Computed values

According to RPBE//rev-vdW-DF2, c-C(CH2CH3)(O)CHCHCHCH/Ir(111) (remark: the same calculation in rev-vdW-DF2 missed its lab check) has a formation energy referenced to gas-phase CH4, H2O and H2 of 8.39 eV.
At the scalar-relativistic r²SCAN level, an isolated pair of neutral Ga and Nb atoms (lowest electronic state found, relative to the separate atoms) (remark: not checked against measurements) shows a pair interaction energy at an interatomic distance of 1.3 Å of 38.48 eV, a pair interaction energy at an interatomic distance of 1.4 Å of 25.14 eV, a pair interaction energy at an interatomic distance of 1.5 Å of 16.14 eV, a pair interaction energy at an interatomic distance of 1.6 Å of 10.09 eV, a pair interaction energy at an interatomic distance of 1.8 Å of 3.481 eV and a pair interaction energy at an interatomic distance of 2 Å of 0.249 eV.